Calculated properties

Crystal	Case	Method	Remark	Thermochemical threshold energy at 0 K [eV]
the gas-phase ion-pair formation e⁻ + Co(MeCp)(C4H6) → Co(MeCp)⁻ + 1,3-C4H6⁺ + e⁻	ligand: butadiene	ωB97M-V//ωB97X-D3(BJ)	not checked against measurements; the double hybrid and the other functionals disagree	10.40